DFT results

orthorhombic Cs₂Se (cesium selenide) [Fdd2]; r²SCAN+rVV10; first-neighbor distance r(Cs–Se): 3.51 angstrom
Zr3Ni20B6 [Fm-3m]; r2SCAN meta-GGA; first-neighbor distance r(Ni–B): 2.08 angstrom; first-neighbor distance r(Zr–Ni): 2.50 angstrom
rhombohedral NiAu₆Zn₁₂ [R3̄m]; r2SCAN meta-GGA; first-neighbor distance r(Ni–Zn): 2.47 angstrom; first-neighbor distance r(Au–Zn): 2.61 angstrom
Sc3TiCu2 [P4mm]; r2SCAN meta-GGA; first-neighbor distance r(Ti–Cu): 2.62 angstrom; first-neighbor distance r(Sc–Cu): 2.77 angstrom
monoclinic Rb₂Bi₂US₆ [C2/m]; r²SCAN+rVV10; first-neighbor distance r(U–S): 2.71 angstrom; first-neighbor distance r(Bi–S): 2.81 angstrom; first-neighbor distance r(Rb–S): 3.33 angstrom
trigonal Rb₃Ac(BO₃)₂ [P3̄m1]; r2SCAN meta-GGA; first-neighbor distance r(B–O): 1.39 angstrom; first-neighbor distance r(Ac–O): 2.50 angstrom; first-neighbor distance r(Rb–O): 2.87 angstrom
rhombohedral Pr₃GdAl₄O₁₂ [R32]; r2SCAN meta-GGA; first-neighbor distance r(Al–O): 1.89 angstrom; first-neighbor distance r(Gd–O): 2.35 angstrom; first-neighbor distance r(Pr–O): 2.43 angstrom
orthorhombic Rb₃VTe₂S₂ [Fmm2]; r²SCAN+rVV10; first-neighbor distance r(V–S): 2.12 angstrom; first-neighbor distance r(V–Te): 2.54 angstrom; first-neighbor distance r(Rb–S): 3.27 angstrom